DFT results

At the DFT (PBE) level, TaMo (B2) at Mo richness 0 shows a mean surface stress of 1.49 N/m.